{"compound": "pristine Mo(110) surface", "system": "etch step CH3Cl(g) → CH3 (on 3 Mo) + Cl (on 3 Mo) (CH3Cl breaking its C-Cl bond), 1.12 nm² cell", "method": "r²SCAN+rVV10", "remark": "its electronic state is in doubt", "Bader charge of the reacting Mo atom at the transition state [e]": 0.13, "Bader charge of the reacting C atom at the transition state [e]": -0.03, "Bader charge of the reacting Cl atom at the transition state [e]": -0.53}